Calculated properties

Crystal & Space group & System & Theory & Remark & Equilibrium activation energy of diffusion by Al vacancies, from its most stable site (Ti-rich) [eV] & Equilibrium activation energy of diffusion by Al vacancies, from its most stable site (Al-rich) [eV] \\
\hline
tetragonal TiAl3 & I4/mmm, no. 139 & Mn impurity, rich conditions defined by equilibrium with the elemental solids or by vacancy formation energies falling to zero, other intermetallic or compound phases disregarded & r²SCAN & this method missed its lab check; this route is in doubt & 2.85 & 4.81 \\